First-principles data

gaseous TaCl4(OSiMe3), name: tetrachloro(trimethylsiloxo)tantalum by ωB97M-V//ωB97X-D3(BJ) -> Ta 5d share of the extra electron's orbital in the relaxed anion 69 %, Cl 3p share of the extra electron's orbital in the relaxed anion 24 %, share of the extra electron's orbital in the relaxed anion that lies outside the free atoms' occupied shells 7 %, root-mean-square radius of the extra electron's orbital in the relaxed anion 1.7 Å
gaseous TaCl4(NMe2), name: tetrachloro(dimethylamido)tantalum by ωB97M-V//ωB97X-D3(BJ) -> Ta 5d share of the extra electron's orbital in the relaxed anion 74 %, Cl 3p share of the extra electron's orbital in the relaxed anion 17 %, share of the extra electron's orbital in the relaxed anion that lies outside the free atoms' occupied shells 7 %, root-mean-square radius of the extra electron's orbital in the relaxed anion 1.7 Å
gaseous Ta(NtBu)(NH2)2, name: diamido(tert-butylimido)tantalum by ωB97M-V//ωB97X-D3(BJ) -> Ta 5d share of the extra electron's orbital in the relaxed anion 52 %, Ta 6s share of the extra electron's orbital in the relaxed anion 39 %, share of the extra electron's orbital in the relaxed anion that lies outside the free atoms' occupied shells 6 %, root-mean-square radius of the extra electron's orbital in the relaxed anion 2.1 Å
gaseous TaClBr3, name: tribromochlorotantalum by ωB97M-V//ωB97X-D3(BJ) -> Ta 5d share of the extra electron's orbital in the relaxed anion 70 %, Br 4p share of the extra electron's orbital in the relaxed anion 18 %, Cl 3p share of the extra electron's orbital in the relaxed anion 5 %, share of the extra electron's orbital in the relaxed anion that lies outside the free atoms' occupied shells 6 %, root-mean-square radius of the extra electron's orbital in the relaxed anion 1.8 Å
gaseous TaCl4(NHtBu), name: (tert-butylamido)tetrachlorotantalum by ωB97M-V//ωB97X-D3(BJ) -> Ta 5d share of the extra electron's orbital in the relaxed anion 73 %, Cl 3p share of the extra electron's orbital in the relaxed anion 16 %, share of the extra electron's orbital in the relaxed anion that lies outside the free atoms' occupied shells 7 %, root-mean-square radius of the extra electron's orbital in the relaxed anion 1.7 Å
gaseous TaMeCl2, name: dichloro(methyl)tantalum by ωB97M-V//ωB97X-D3(BJ) (remark: a ground state's spin is unsure) -> Ta 5d share of the extra electron's orbital in the relaxed anion 56 %, Ta 6s share of the extra electron's orbital in the relaxed anion 37 %, root-mean-square radius of the extra electron's orbital in the relaxed anion 2.0 Å
gaseous Ta(NtBu)(OH), name: (tert-butylimido)(hydroxo)tantalum by ωB97M-V//ωB97X-D3(BJ) -> Ta 5d share of the extra electron's orbital in the relaxed anion 83 %, Ta 6s share of the extra electron's orbital in the relaxed anion 11 %, root-mean-square radius of the extra electron's orbital in the relaxed anion 1.5 Å
gaseous TaF5(NMe3), name: pentafluoro(trimethylamine)tantalum by ωB97M-V//ωB97X-D3(BJ) -> Ta 5d share of the extra electron's orbital in the relaxed anion 73 %, F 2p share of the extra electron's orbital in the relaxed anion 18 %, share of the extra electron's orbital in the relaxed anion that lies outside the free atoms' occupied shells 9 %, root-mean-square radius of the extra electron's orbital in the relaxed anion 1.4 Å
gaseous Ta(NtBu)H2, name: (tert-butylimido)dihydridotantalum by ωB97M-V//ωB97X-D3(BJ) (remark: a ground state's spin is unsure) -> Ta 5d share of the extra electron's orbital in the relaxed anion 99 %, root-mean-square radius of the extra electron's orbital in the relaxed anion 1.4 Å
gaseous TaF5(thf), name: pentafluoro(tetrahydrofuran)tantalum by ωB97M-V//ωB97X-D3(BJ) -> Ta 5d share of the extra electron's orbital in the relaxed anion 73 %, F 2p share of the extra electron's orbital in the relaxed anion 18 %, share of the extra electron's orbital in the relaxed anion that lies outside the free atoms' occupied shells 10 %, root-mean-square radius of the extra electron's orbital in the relaxed anion 1.4 Å
gaseous Ta(NtBu)Br3, name: tribromo(tert-butylimido)tantalum by ωB97M-V//ωB97X-D3(BJ) -> Ta 5d share of the extra electron's orbital in the relaxed anion 70 %, Br 4p share of the extra electron's orbital in the relaxed anion 19 %, share of the extra electron's orbital in the relaxed anion that lies outside the free atoms' occupied shells 6 %, root-mean-square radius of the extra electron's orbital in the relaxed anion 1.8 Å
gaseous TaCl4(StBu), name: (tert-butanethiolato)tetrachlorotantalum by ωB97M-V//ωB97X-D3(BJ) -> Ta 5d share of the extra electron's orbital in the relaxed anion 68 %, Cl 3p share of the extra electron's orbital in the relaxed anion 18 %, share of the extra electron's orbital in the relaxed anion that lies outside the free atoms' occupied shells 8 %, root-mean-square radius of the extra electron's orbital in the relaxed anion 1.8 Å
gaseous TaCl5(thf), name: pentachloro(tetrahydrofuran)tantalum by ωB97M-V//ωB97X-D3(BJ) -> Ta 5d share of the extra electron's orbital in the relaxed anion 69 %, Cl 3p share of the extra electron's orbital in the relaxed anion 24 %, share of the extra electron's orbital in the relaxed anion that lies outside the free atoms' occupied shells 7 %, root-mean-square radius of the extra electron's orbital in the relaxed anion 1.7 Å
gaseous Ta(NH2)3, name: triamidotantalum by ωB97M-V//ωB97X-D3(BJ) (remark: more diffuse functions might bind the anion more; the ion is at best metastable) -> Ta 5d share of the extra electron's orbital in the relaxed anion 86 %, H 1s share of the extra electron's orbital in the relaxed anion 6 %, Ta 6s share of the extra electron's orbital in the relaxed anion 5 %, root-mean-square radius of the extra electron's orbital in the relaxed anion 1.5 Å
gaseous TaEtCl2, name: dichloro(ethyl)tantalum by ωB97M-V//ωB97X-D3(BJ) (remark: a ground state's spin is unsure) -> Ta 5d share of the extra electron's orbital in the relaxed anion 56 %, Ta 6s share of the extra electron's orbital in the relaxed anion 37 %, root-mean-square radius of the extra electron's orbital in the relaxed anion 1.9 Å